Calculated properties

Crystal; Case; Theory; Shortest distance from the molecule's O to the surface's Cu [Å]; Shortest distance from the molecule's C to the surface's Cu [Å]; Elongation of the molecule's most stretched O-C bond on adsorption [%]; Net Bader charge of the adsorbed molecule [e]
Cu(111) (clean surface); benzaldehyde adsorbed, supercell area of 0.88 nm²; r2SCAN+rVV10; 2.02; 2.16; 6; -0.62